DFT results

- Sb5ScSe3Te6 (space group Cm), atomically thin sheet, 2 layers: LDA computed band gap 0.5 eV
- Co3Nb (space group R-3m), (0001) face, 20.5 Å film: PBEsol magnetic moment 0.2 μB per atom
- Al2CoCu (space group Fm-3m), Li-on-Cu substitution (Li_Cu), 1 in 8: HSE06 substitution energy 0.0 eV
- Mn2CoSn (space group F-43m), (110) surface, 8.4 Å film: LDA computed band gap 0.0 eV
- Al4Ca2Pd3Pt (space group P-4m2): PBEsol density of states within about 0.4 eV of the Fermi level 0.490 states/eV per atom
- Ba2LaO6Ru (space group Fm-3m): r²SCAN (remark: not the ground state) lattice constant a 8.578 Å, density 6.425 g/cm³, mean distance to the nearest neighbour 2.208 Å, mean distance from O to its nearest neighbour 1.952 Å
- AsGa2In2N3 (space group R3m), (11-20) face, 7.1 Å film: r²SCAN mean distance to the nearest neighbour 2.011 Å, distance between the film's outermost nuclei 6.798 Å, shortest distance between two atoms 1.849 Å
- Ta5VMo4 (space group P4/mmm), (110) surface, 4.5 Å film: r²SCAN surface energy 2.8 J/m²
- Ba2CuPPd6 (space group R-3m), Zn-on-Cu substitution (Zn_Cu), 1 in 4: PET-OMat-S (machine-learned potential) substitution energy -0.7 eV
- Cu2CdSnS2Se2 (space group C2): PBE0+SOC computed gap between filled and empty levels 1.611 eV
- AsGa5N4 (space group R3m): HSE06 density of states within about 0.4 eV of the Fermi level 0.065 states/eV per atom
- B2CaH16N4 (space group C2/m): rVV10 computed widest gap near the Fermi level 5.515 eV, computed gap between filled and empty levels 5.515 eV
- CdZn5S3Se3 (space group Cm), Li substituting for Zn (site 3 of 5), 1 in 15: PET-OMAD-S (machine-learned potential) substitution energy -0.2 eV
- Pt5Se9Te (space group P3m1), neutral Te self-interstitial (Te_i), 45-atom cell, from the pure elements: LDA (remark: doubtful: it includes the strain energy of another functional's geometry) formation energy 0.6 eV
- AgAuPd2Sn4 (space group P2/m): HSE06 density of states within about 0.4 eV of the Fermi level 0.300 states/eV per atom
- AsSTh (space group P4/nmm), (100) face, 9.9 Å film: r²SCAN+SOC work function 4.1 eV
- AlSiY (space group P-62m), (10-10) face, 12.1 Å film: HSE06 work function 3.0 eV
- c-Hf3N4, Cu-on-Hf substitution (Cu_Hf), 1 in 12: rev-vdW-DF2 (remark: doubtful: it includes the strain energy of another functional's geometry) substitution energy 7.7 eV
- SrY3Zn4 (space group P4/mmm), Ba-on-Sr substitution (Ba_Sr), 1 in 4: PBEsol density of states within about 0.4 eV of the Fermi level 0.828 states/eV per atom
- Ca2N2Sr (space group P-3m1): LDA (remark: doubtful: it includes the strain energy of another functional's geometry) formation energy -1.0 eV per atom
- Cu2InNi (space group P4/mmm): r²SCAN density of states within about 0.4 eV of the Fermi level 0.432 states/eV per atom
- Cd3MgPd18Ta2 (space group I4mm): PBEsol density of states within about 0.4 eV of the Fermi level 0.708 states/eV per atom, energy of mixing from Mg2TaPd9 and Cd2TaPd9 in the P4/mmm structure 0.487 meV/atom
- BMg3N3 (space group P4/mmm), (110) face, 10.9 Å film: PBEsol electron affinity 3.3 eV
- HgO2Rb2 (space group I4/mmm), (110) face, 5.8 Å film: r²SCAN+D4 surface energy 0.2 J/m²